DFT results

## CmIr₂ (Fd-3m, No. 227)
r²SCAN results
rigidity modulus: 85.0 GPa
elastic modulus: 224 GPa
Poisson's ratio (μ): 0.32
density: 19.2 g/cm3
hydrostatic bulk modulus: 208 GPa
A^U: 0.21